First-principles data

Cu₆PtNi (space group P4/mmm, No. 123) by vdW-DF-cx -> calculated bandgap 0.0 eV
rhombohedral CsGeCl₃ (space group R3m, No. 160), biaxial ε_∥ = +0.75%, (0001) plane by PBE -> perpendicular strain ε_⊥ along the (0001) normal -0.725 %
hexagonal Ni2In (space group P63/mmc) by vdW-DF-cx (remark: doubtful: the average over energy may be far from the value at the Fermi level itself, and can even change the other way) -> D(E) averaged from about 0.2 eV below to about 0.2 eV above E_F 0.696 states/eV per atom
Ga₃P₂Sb (space group P3m1, No. 156), biaxial ε_∥ = -1%, (0001) plane by r2SCAN -> atomic volume 23 A^3/atom
MoBr₃ (space group P6₃/mcm, No. 193), under biaxial strain of +1.6% in the (101̄0) plane, other dimensions fixed by PBE+D3(BJ) (remark: doubtful: the k-mesh, or the interpolation on it, may be too coarse) -> net spin moment 0.5 μB per atom
WMoS4 (space group P-6m2), +1% biaxial strain in the (0001) plane by GFN1-xTB (tight binding) (remark: doubtful: it relaxed to a cell whose proportions differ from the given one's by over 8%) -> frequency of the lowest Γ-point optical mode (negative values denote imaginary frequencies) 22.79 cm⁻¹
Ti2SiGe (space group C2/m), +2.4% biaxial strain in the (001) plane by PBE -> D(E) averaged from about 0.2 eV below to about 0.2 eV above E_F 0.558 states/eV per atom, average of the two in-plane principal stresses (tension taken as positive) 3.219 GPa
Cd₂MoSiO₆ (space group Fm3̄m, No. 225) by MACE-MPA-0 (machine-learned potential) -> K_0 196 GPa
Zr3Ti3In2C2 (space group P4mm) by SevenNet-l3i5 (machine-learned potential) -> isotropic shear modulus μ (Hill approximation) 55.77 GPa, polycrystalline Young's modulus (Hill) 147.5 GPa, total-energy difference E − E(ordered P4̄m2) 10.50 meV/atom
simple cubic Ge (space group Pm-3m) by WC -> K_0 73 GPa [experimental value: Ge (4-coordinated, Fd-3m): bulk modulus 75 GPa]
SnGeTi₂O₈ (space group P3, No. 143), P = 1.5 GPa by HSEsol -> calculated E_g (direct) 5.440 eV
CdHg₆Se₂Te₅ (space group R3m, No. 160) by PBE -> formation energy per atom -0.2 eV atom⁻¹